Simulation summary

Formula, Symmetry, System, Method, Ideal tensile strength [GPa], Tensile strain at the peak stress [%]
tetragonal spinel copper manganite, -, along: 1 1 0, DFT (r2SCAN), 14.1, 16
tetragonal K2WCl6 (dipotassium hexachlorotungstate), "I4/mmm, tetragonal", along: 0 0 1, DFT (r2SCAN), 4.48, 84